KSrMnBr5 (C2/c)
functional: r2SCAN+U+rVV10
nearest-neighbour Mn–Br distance: 2.51 Å
nearest-neighbour Sr–Br distance: 2.93 Å
nearest-neighbour K–Br distance: 3.19 Å

Al₄V₂Ta (I4/mmm)
functional: r2SCAN meta-GGA
bare plasma frequency ω_pl: 2.30 eV
Fermi velocity v_F (rms): 2.26 ×10⁵ m/s
λ × ρ_0: 23.9 ×10⁻¹⁶ Ω m²
lowest plasma frequency ω_p: 1.99 eV
highest plasma frequency ω_p in any direction: 2.44 eV
ρ_0λ along the best axis: 21.9 ×10⁻¹⁶ Ω m²